Computed values

crystal	symmetry	method	result
BaPtGe<sub>3</sub>	I4mm	DFT-PBEsol	phonon-limited resistivity along the most conductive direction at room temperature 16.90 μΩ cm; ratio of the largest to the smallest principal resistivity 1.50; Ziman resistivity ρ<sub>e</sub>-ph at T = 77 K 3.24 μΩ cm; phonon-limited (1/ρ)(dρ/dT) at room temperature 0.36 % per K; τ<sub>Drude</sub>(300 K) 12.3 fs; unscreened plasma energy ħω_p calculated with the PBEsol functional 4.58 eV
TaP	P-6m2	DFT-r2SCAN	phonon-limited resistivity along the most conductive direction at room temperature 12.19 μΩ cm; ratio of the largest to the smallest principal resistivity 2.33; phonon-limited resistivity at 77 K from the Ziman formula (r2SCAN) 2.23 μΩ cm; r2SCAN relative temperature coefficient of the electron-phonon resistivity, d(ln ρ)/dT, at room temperature 0.405 % per K; τ<sub>Drude</sub> (300 K, r2SCAN) 53.5 fs; intraband plasma energy at the r2SCAN level 2.15 eV
YAuSn	P6<sub>3</sub>mc	DFT-PBEsol	phonon-limited resistivity along the most conductive direction at room temperature 34.04 μΩ cm; ratio of the largest to the smallest principal resistivity 2.77; Ziman resistivity ρ<sub>e</sub>-ph at T = 77 K 8.57 μΩ cm; phonon-limited (1/ρ)(dρ/dT) at room temperature 0.35 % per K; τ<sub>Drude</sub>(300 K) 35.0 fs; unscreened plasma energy ħω_p calculated with the PBEsol functional 1.80 eV
LiMgIrAl	F-43m	DFT-PBEsol	phonon-limited resistivity along the most conductive direction at room temperature 5.93 μΩ cm; ratio of the largest to the smallest principal resistivity 1.00; Ziman resistivity ρ<sub>e</sub>-ph at T = 77 K 0.87 μΩ cm; phonon-limited (1/ρ)(dρ/dT) at room temperature 0.38 % per K; τ<sub>Drude</sub>(300 K) 17.9 fs; unscreened plasma energy ħω_p calculated with the PBEsol functional 6.78 eV
Sc<sub>2</sub>ON	I4<sub>1</sub>/amd	DFT-PBEsol	phonon-limited resistivity along the most conductive direction at room temperature 9.86 μΩ cm; ratio of the largest to the smallest principal resistivity 1.30; Ziman resistivity ρ<sub>e</sub>-ph at T = 77 K 0.32 μΩ cm; phonon-limited (1/ρ)(dρ/dT) at room temperature 0.50 % per K; τ<sub>Drude</sub>(300 K) 13.9 fs; unscreened plasma energy ħω_p calculated with the PBEsol functional 5.75 eV
B2 RhAl	Pm-3m	DFT-PBEsol	phonon-limited resistivity along the most conductive direction at room temperature 4.41 μΩ cm; ratio of the largest to the smallest principal resistivity 1.00; Ziman resistivity ρ<sub>e</sub>-ph at T = 77 K 0.52 μΩ cm; phonon-limited (1/ρ)(dρ/dT) at room temperature 0.39 % per K; τ<sub>Drude</sub>(300 K) 45.8 fs; unscreened plasma energy ħω_p calculated with the PBEsol functional 4.92 eV
NaPd	P-6m2	DFT-PBEsol	phonon-limited resistivity along the most conductive direction at room temperature 4.25 μΩ cm; ratio of the largest to the smallest principal resistivity 1.17; square-wire resistivity ρ (w = 8 nm, T = 300 K) 11.1 μΩ cm
LaNiP	P6<sub>3</sub>/mmc	DFT-PBEsol	phonon-limited resistivity along the most conductive direction at room temperature 27.12 μΩ cm; ratio of the largest to the smallest principal resistivity 2.68; Ziman resistivity ρ<sub>e</sub>-ph at T = 77 K 5.08 μΩ cm; phonon-limited (1/ρ)(dρ/dT) at room temperature 0.37 % per K; τ<sub>Drude</sub>(300 K) 18.9 fs; unscreened plasma energy ħω_p calculated with the PBEsol functional 2.75 eV
HfCuGe<sub>2</sub>	P4/nmm	DFT-PBEsol	phonon-limited resistivity along the most conductive direction at room temperature 17.69 μΩ cm; ratio of the largest to the smallest principal resistivity 1.83; square-wire resistivity ρ (w = 8 nm, T = 300 K) 33.8 μΩ cm
Li<sub>2</sub>IrPd	R-3m	DFT-r2SCAN	phonon-limited resistivity along the most conductive direction at room temperature 5.63 μΩ cm; ratio of the largest to the smallest principal resistivity 54.13; phonon-limited resistivity at 77 K from the Ziman formula (r2SCAN) 1.52 μΩ cm; r2SCAN relative temperature coefficient of the electron-phonon resistivity, d(ln ρ)/dT, at room temperature 0.355 % per K; τ<sub>Drude</sub> (300 K, r2SCAN) 14.4 fs; intraband plasma energy at the r2SCAN level 6.38 eV
YZrB<sub>4</sub>	P6/mmm	DFT-PBEsol	phonon-limited resistivity along the most conductive direction at room temperature 7.54 μΩ cm; ratio of the largest to the smallest principal resistivity 1.43; square-wire resistivity ρ (w = 8 nm, T = 300 K) 19.4 μΩ cm
Y<sub>2</sub>GaI<sub>2</sub>	P-3m1	DFT-PBEsol	phonon-limited resistivity along the most conductive direction at room temperature 56.59 μΩ cm; ratio of the largest to the smallest principal resistivity 30.84; Ziman resistivity ρ<sub>e</sub>-ph at T = 77 K 16.76 μΩ cm; phonon-limited (1/ρ)(dρ/dT) at room temperature 0.35 % per K; τ<sub>Drude</sub>(300 K) 10.8 fs; unscreened plasma energy ħω_p calculated with the PBEsol functional 2.33 eV